We ran r²SCAN on interstitial Na at the threading edge (a-type) dislocation in SiC in P63mc (4H polytype, Burgers vector 1/3⟨11-20⟩, line along [0001], glide plane (1-100), lowest core structure found, one defect per 10.1 Å of line) and found that its distance from Na to its nearest atom (in the bulk, charge +1) is 2.09 Å and its Löwdin charge of Na (in the bulk, charge +1) is 0.82 e.

When Na_i at the ⟨c⟩ screw threading dislocation core in ZnO in P6_3mc (Burgers vector [0001], line along [0001], lowest core structure found, one defect per 10.4 Å of line) is calculated with r²SCAN, the distance from Na to its nearest atom (at the core, charge +1) is 2.19 Å, the Löwdin charge of Na (at the core, charge +1) is 0.68 e, the distance of its best site from the core's centre (charge +1) is 1.1 Å and the excess Voronoi volume of its best site in the clean core (charge +1) is 4.8 %.